First-principles data

Task: estimate the r2SCAN result for Nb2GaSb3 (P-4m2).
Answer: lightness in the CIE L*a*b* color space 75, CIELAB a* 0.00, CIELAB b* -2 and C* 2

Task: estimate the r2SCAN result for Mg2NiRuGe2 (Ibam).
Answer: lightness in the CIE L*a*b* color space 74, CIELAB a* 2, CIELAB b* 9 and C* 10

Task: estimate the r2SCAN result for Ba2Ir3CuSb4 (P-4m2).
Answer: lightness in the CIE L*a*b* color space 71, CIELAB a* 2, CIELAB b* 10 and C* 10

Q: What does r2SCAN give for Ti4InBiN2 (P-6m2)?
A: The lightness in the CIE L*a*b* color space is 78, the CIELAB a* is 2, the CIELAB b* is 1 and the C* is 2.

Task: estimate the r2SCAN result for Ti3NbIr2 (Cmmm).
Answer: lightness in the CIE L*a*b* color space 84, CIELAB a* 0.00, CIELAB b* 7 and C* 7

Q: What does r2SCAN give for VCoIr (P63/mmc)?
A: The lightness in the CIE L*a*b* color space is 84, the CIELAB a* is 0.00, the CIELAB b* is -2 and the C* is 2.

Q: What does r2SCAN give for Ti8AlC4 (I4/m)?
A: The lightness in the CIE L*a*b* color space is 73, the CIELAB a* is -1, the CIELAB b* is 3 and the C* is 3.

Q: What does r2SCAN give for Ca2Os3B5 (C2)?
A: The lightness in the CIE L*a*b* color space is 68, the CIELAB a* is -1, the CIELAB b* is -1 and the C* is 1.

Q: What does r2SCAN give for PtSbP (P21/c)?
A: The lightness in the CIE L*a*b* color space is 78, the CIELAB a* is 0.00, the CIELAB b* is -1 and the C* is 1.

Q: What does r2SCAN give for CaLaCuSi3 (Fmmm)?
A: The lightness in the CIE L*a*b* color space is 73, the CIELAB a* is -1, the CIELAB b* is 4 and the C* is 4.

Task: estimate the r²SCAN+rVV10 result for Ac3SiSe2 (Immm).
Answer: lightness in the CIE L*a*b* color space 56, CIELAB a* 0.00, CIELAB b* -3 and C* 3

Task: estimate the r2SCAN result for PdAuZn4 (C2/m).
Answer: lightness in the CIE L*a*b* color space 85, CIELAB a* 3, CIELAB b* 9 and C* 10

Q: What does r2SCAN give for CaAu6In (Amm2)?
A: The lightness in the CIE L*a*b* color space is 90, the CIELAB a* is -2, the CIELAB b* is 13 and the C* is 13.

Task: estimate the r2SCAN result for TiPt4Al3 (Pmma).
Answer: lightness in the CIE L*a*b* color space 78, CIELAB a* 0.00, CIELAB b* 3 and C* 3

Q: What does r2SCAN give for La3ZrP5 (P63/mcm)?
A: The lightness in the CIE L*a*b* color space is 71, the CIELAB a* is 1, the CIELAB b* is 0.00 and the C* is 1.

Q: What does r2SCAN give for Y2CuZn5 (Cmcm)?
A: The lightness in the CIE L*a*b* color space is 83, the CIELAB a* is 0.00, the CIELAB b* is 15 and the C* is 15.